{"formula": "tetragonal CoIn6", "sg": "P4/mmm", "case": "Ga on the In site (site 1 of 3), 1 in 24", "xc": "r2SCAN+SOC", "density of states within about 0.4 eV of the Fermi level [states/eV per atom]": 0.565}
{"formula": "Sr3Al2Ge4", "sg": "C2/m", "xc": "r2SCAN+D3(BJ)", "volume [Å³ per atom]": 24.1}
{"formula": "rhombohedral cesium nickel trifluoride", "sg": "R3m", "case": "Co on the Ni site (site 1 of 2), 1 in 6", "xc": "AM05", "calculated gap between filled and empty levels [eV]": 0.000}
{"formula": "YCoAl2", "case": "(001) thin film, about 14 Å thick, with Ge for the outermost Al", "xc": "BEEF-vdW", "work function [eV]": 4.41}
{"formula": "orthorhombic Sc3Au3ZnSn2", "sg": "Amm2", "xc": "hybrid DFT (HSE06)", "volume [Å³ per atom]": 20.0}
{"formula": "trigonal TiMn3", "sg": "P3m1", "case": "neutral missing Mn atom (site 1 of 5), 36-atom cell, Mn-rich", "xc": "PET-OMat-S (machine-learned potential)", "formation energy [eV]": 2.96}
{"formula": "monoclinic ordered Sn0.5Ge1.5SiN4", "sg": "C2/m", "case": "neutral missing Ge atom (4-fold site), 28-atom cell", "xc": "hybrid DFT (HSE06)", "remark": "doubtful: a hybrid seldom loses a moment, so this one has probably kept a false state from its start", "calculated widest gap near the Fermi level [eV]": 0.609, "net spin moment of the cell [μB]": 0.000, "largest spin moment on one atom [μB]": 0.522}
{"formula": "cubic CrNi3S4", "sg": "P-43m", "case": "neutral missing S atom, 32-atom cell", "xc": "PBEsol+DMFT", "largest lasting moment of a d shell in the paramagnet [μB]": 1.989, "largest instantaneous moment of a d shell [μB]": 2.703}
{"formula": "rhombohedral Sc4Ir2Pt(10-11) surface", "sg": "R-3m", "case": "11.5 Å film", "xc": "DFT-PBEsol", "surface energy [J/m²]": 1.81}
{"formula": "Co2Pd2Ni", "sg": "I4mm", "case": "(110) surface, 7.4 Å film", "xc": "hybrid DFT (HSE06)", "density of states within about 0.2 eV of the Fermi level [states/eV per atom]": 0.181, "spin polarisation near the Fermi level [%]": -6.72, "largest spin moment on one atom [μB]": 2.323}
{"formula": "monoclinic ordered Ba0.2Ca0.8Te", "sg": "C2/m", "xc": "AK13", "remark": "doubtful", "mean electron effective mass [electron masses]": 0.51}
{"formula": "monoclinic MnAl5", "sg": "P21/m", "case": "neutral Al self-interstitial, 36-atom cell, Al-rich", "xc": "hybrid DFT (HSE06)", "remark": "doubtful: it includes the strain energy of another functional's geometry", "formation energy [eV]": 1.50}
{"formula": "tetragonal ordered RhGa0.25Al0.75", "sg": "P4/mmm", "xc": "rMS-RPBEl", "density of states within about 0.4 eV of the Fermi level [states/eV per atom]": 0.338}
{"formula": "hexagonal Ag2In", "sg": "P-6m2", "case": "Zn on the In site (site 1 of 3), 1 in 16", "xc": "r2SCAN+SOC", "remark": "doubtful", "density of states within about 0.4 eV of the Fermi level [states/eV per atom]": 0.244}
{"formula": "monoclinic Ba3LaO4(010) surface", "sg": "C2/m", "case": "3.8 Å film", "xc": "DFT-PBEsol", "density of states within about 0.2 eV of the Fermi level [states/eV per atom]": 0.385}
{"formula": "rhombohedral Rh2ZnSn4(10-11) surface", "sg": "R-3m", "case": "7.4 Å film", "xc": "DFT (r2SCAN)", "mean distance to the nearest neighbour [Å]": 2.625, "distance between the film's outermost nuclei [Å]": 5.828, "shortest distance between two atoms [Å]": 2.520}
{"formula": "orthorhombic cobalt(II) chromate", "sg": "Cmcm", "xc": "PBEsol+DMFT", "largest lasting moment of a d shell in the paramagnet [μB]": 2.813, "largest instantaneous moment of a d shell [μB]": 2.855}
{"formula": "chalcopyrite BeGeN2(110) surface", "case": "8.9 Å film", "xc": "DFT (LDA)", "remark": "doubtful: it includes the strain energy of another functional's geometry", "surface energy [J/m²]": 2.51}
{"formula": "tetragonal AlB2As3(100) surface", "sg": "I-4m2", "case": "7.1 Å film", "xc": "DFT-PBEsol", "calculated band gap [eV]": 0.00}
{"formula": "ZnGa3Al12", "sg": "P4/mmm", "case": "neutral Al vacancy (site 4 of 5), 32-atom cell", "xc": "r2SCAN+SOC", "density of states within about 0.4 eV of the Fermi level [states/eV per atom]": 0.381}
{"formula": "tetragonal BaAg2Sn2(100) surface", "sg": "I4/mmm", "case": "4.8 Å film", "xc": "PET-MAD-S 1.6 (machine-learned potential)", "surface energy [J/m²]": 0.72}
{"formula": "tetragonal NbRh5Si", "sg": "P4/mmm", "case": "neutral Rh-on-Si antisite defect, 28-atom cell", "xc": "DFT (r2SCAN)", "mean outward shift of the defect site's first shell of neighbours [Å]": 0.067, "largest shift of a host atom [Å]": 0.067}
{"formula": "monoclinic Ag2CdSnSe4", "sg": "Pm", "case": "neutral Cd-on-Sn antisite defect, 32-atom cell, from the pure elements", "xc": "r2SCAN+SOC", "remark": "doubtful: it includes the strain energy of another functional's geometry", "formation energy [eV]": 0.06}
{"formula": "triclinic BiSb2GaTe6", "sg": "P1", "case": "neutral Te-on-Sb antisite defect (site 2 of 2), 30-atom cell, from the pure elements", "xc": "MACE-MPA-0+D3(BJ) (machine-learned potential)", "formation energy [eV]": 0.64}